First-principles data

Ba2 La1 S3 (#164) was studied in r2SCAN+rVV10, where its principal component of the electric field gradient at the barium site equals -3.61 ×10²¹ V/m², its ηQ(Ba) equals 0.00, its Ba NQCC (absolute value) equals 20.6 MHz, its highest Ba NQR frequency equals 10.3 MHz, its principal component of the electric field gradient at the lanthanum site equals 3.77 ×10²¹ V/m² and its ηQ(La) equals 0.00.

Within r2SCAN, H2 Pa1 Te1 (#59) is found to have an Im ε_inter at ħω = 0.5 eV of 10, an Im ε_inter at ħω = 0.75 eV of 7.6, an Im ε_inter at ħω = 1 eV of 5.4, an Im ε_inter at ħω = 1.25 eV of 3.0, an Im ε_inter at ħω = 1.5 eV of 2.7 and an Im ε_inter at ħω = 2 eV of 4.1.

Within r2SCAN, NiPtAs4 (P21/c) is found to have a C44 of 66.8 GPa, a C55 of 69.2 GPa, a C66 of 70.9 GPa, a C15 of 6.6 GPa, a C25 of -3.5 GPa and a C35 of -6.4 GPa.

AuVTe4 (P2/m) was studied in r2SCAN+rVV10, where its Fermi-level density of states equals 0.25 per eV per atom.